At the LAK on r²SCAN geometries level, a Ga atom (bonded to 4 O; 3.51 Å from the defect) at an O vacancy (charge +2; the missing O was bonded to 2 In and 2 Zn; nearest metals In at 2.2 Å, In at 2.4 Å, Zn at 2.7 Å, Zn at 2.9 Å and Zn at 3.1 Å) in a-InGaZnO4 cooled at a rate of 270 × 10¹² K/s (remark: such values missed their lab check; a learned potential made the glass; the sign means little, as η is near 1) shows a quadrupole coupling C_Q of ⁷¹Ga of 12.4 MHz.